DFT results

hybrid DFT (HSE06) run on cubic ReO3 finished: minimum optical phonon frequency ω_min at the Γ point (imaginary modes negative) = 376.1 cm^-1
MACE-MPA-0 (machine-learned potential) run on Au5Pd [P4/mmm] (remark: without LO-TO splitting) finished: highest phonon wavenumber at q = 0 (without LO–TO splitting) = 161 cm^-1
DFT (r2SCAN) run on Fe4Sn3 [I4/mmm] finished: magnetic moment = 1.53 μB/atom
DFT (r2SCAN) run on W3Ti [Fm-3m], on the lattice of W3Mo finished: average nearest-neighbour interatomic distance = 2.740 angstrom, mean bond length between the Ti site and its 8 nearest neighbours = 2.740 angstrom